Calculated properties

[HSE06] InAlTe3 in P21/c: calculated E_g (direct) = 1.480 eV